DFT results

formula, symmetry, system, theory, remark, result
gas-phase ion-pair formation e⁻ + SeH(tBu) → SeH⁻ + tBu⁺ + e⁻, -, -, B2GP-PLYP-D3(BJ)//ωB97X-D3(BJ), not checked against measurements, thermochemical onset at 0 K 7.14 eV
"Ru (0001), bare", -, "reaction Hf(MeCp)2Me(OMe) → C14H19HfO* + H* (by C-H scission; Hf(MeCp)2Me(OMe) = methoxo(methyl)bis(methylcyclopentadienyl)hafnium) at a full inhibitor layer of bis(dimethylamino)dimethylsilane (bound by SiMe2(NMe2)2 → SiC6H17N2* + ½ H2; 1.9 per nm²), supercell area 1.57 nm², p_gas = 10 Pa", transition-state theory on r²SCAN+rVV10, "not checked against measurements; the inhibitors move aside, over an unknown barrier; with estimated vibrations", Arrhenius activation energy of the surface reaction starting from the adsorbed state at 250 °C 1.40 eV; log10 of the frequency factor for reaction of the adsorbed molecule in s⁻¹ at 250 °C 10.5; log10 of the forward rate constant from the adsorbed state (s⁻¹) at 250 °C -3.0; log10 of the rate constant of the reverse reaction in s⁻¹ at 250 °C 5.6; log10 of the reactive sticking coefficient at 250 °C -14.9
acetylacetone enol adsorbed on a bare W(110) slab, -, "molecular adsorbate, areal density 0.88 nm⁻²", r²SCAN+rVV10, -, "slab deformation energy 0.31 eV; molecular deformation energy on adsorption 3.06 eV; ΔE_int of the deformed adsorbate and slab -6.48 eV; ΔE_c,nl on adsorption (nonlocal dispersion term) -0.80 eV"
near-interface N dangling bond in Al2O3/Al0.25Ga0.75N(0001) with two N-Ga back bonds and one N-Al back bond, -, "1.1 Å into the Al0.25Ga0.75N from interface 2, the N face, (000-1), of Al0.25Ga0.75N against Al2O3, total charge +1, reaction: among the atoms of N-H + H on an anion, a step that breaks N-H and O-H and forms N-H and O-H", r²SCAN, "one path at one site in one model; a more direct path may be much lower; more than one step, with one saddle converged; not checked against measurements", "transition state energy (E_TS) with respect to the isolated neutral DB, gaseous H2 and a hole at the Al0.25Ga0.75N valence band edge -2.28 eV"
Al(N(CH3)3) adsorbed on Ni(111), -, -, optB88-vdW//rev-vdW-DF2, the same calculation in rev-vdW-DF2 missed its lab check, "formation energy referenced to solid Al and gas-phase CH4, NH3 and H2 0.41 eV"
hydroxylated wurtzite ZnO(0001) surface with 5.6 OH per nm² in bridge sites, -, "surface O atom (bonded to 3 Zn, and to Ga of the adsorbate; level with the adsorbate-free surface's top heavy atom) beside the adsorbed product of the step O-H* + GaEt3 → O-GaEt2* + C2H6, adsorbed at a surface density of 0.92 × 10¹⁴ per cm²", r²SCAN+rVV10, the slab has an unscreened polarization field; the product may have lower forms, smallest bond length d(O–Zn) 2.03 angstrom; longest O–Zn bond length 2.25 angstrom; r(O_surf–Ga_ads) 1.89 angstrom
second transition state in the aqueous oxidation of the Si-Ge bond of Si(GeH3)3-GeH3 (a cluster model of SiGe) by H2O2, -, "3 further explicit waters, etchant at 1 mol/L, multistep oxidation; at this point: Ge-O forms, Si-Ge breaks and O-O breaks", ωB97M-V/SMD//B3LYP-D4, -, Si–Ge(leaving group) Wiberg bond index 0.81; q_IAO(central Si) 0.35 e; partial charge on the leaving germanium from intrinsic atomic orbital analysis 0.21 e
gas-phase reaction ZnH(OiPr) → ZnH(OH) + propene, -, -, transition-state theory on ωB97M-V//PBE0-D3(BJ), not checked against measurements, log10 k∞ (s⁻¹) at 200 °C -14.4; log10 k∞ (s⁻¹) at 300 °C -9.4; log10 k∞ (s⁻¹) at 400 °C -5.9
3C-SiC, -, "Ir at the Si position (Ir_Si), q = +1", HSE, "from a small supercell, whose images affect the defect strongly", Ir–C distance to the 4 nearest C neighbors 1.97 angstrom; stretching force constant between iridium and each of its 4 nearest carbon atoms 12.5 eV/Å²
MgO, #225, "As at the O position (As_O), charge state -1, free-carrier scattering neglected, defect concentration 1 × 10²⁰ cm⁻³", PBEsol (partly with r²SCAN force constants) + T-matrix and Boltzmann transport, the same calculation in r2SCAN missed its lab check on dopants that give free carriers, lattice thermal conductivity κ_L at 300 K in the mass-only approximation for defect scattering 45.2 W/m-K
AlN(0001) slab in which three of every four top aluminum atoms carry NH2 and the fourth carries NH3, -, "reaction RuCpEt(CO)2 → Ru(C5H5)Et(CO)* + CO (RuCpEt(CO)2 = dicarbonyl(cyclopentadienyl)(ethyl)ruthenium), supercell area 1.00 nm², p_gas = 10 Pa", transition-state theory on r²SCAN+rVV10, not checked against measurements; the polar slab has an unscreened field, "k_B T² d ln k_des/dT for the gaseous product at 250 °C 0.10 eV; lg(A/s⁻¹), desorption of the gaseous product, T = 250 °C 13.5; decadic logarithm of the rate constant for release of the gaseous product from the surface in s⁻¹ at 250 °C 12.6"
S-site Ni in free-standing 2H-WS2 single layer, -, -, HSE, a hybrid suits the metal reservoir poorly; not checked against measurements, formation energy when neutral (from fcc Ni and α-S) 3.41 eV